At the LAK on r2SCAN geometries level, an O vacancy (charge +1; the missing O was bonded to 2 Ga and 1 Zn; nearest metals Ga at 1.7 Å, Ga at 1.8 Å, Zn at 2.1 Å, Zn at 3.1 Å and Ga at 3.3 Å) in amorphous Ga-Zn oxide (Ga:Zn = 2:1) (remark: not checked against measurements; a learned potential made the glass; this form is never the stable one in HSE06) shows a standard deviation of the complete electron paramagnetic resonance line shape from hyperfine coupling to indium, gallium and hydrogen nuclei of 70.0 mT, an overall ESR hyperfine broadening from In, Ga and H nuclei (standard deviation σ, single dominant nucleus excluded) of 18.7 mT and a participation ratio P of the spin distribution (~170-atom cell, whole cell = 1) of 0.043.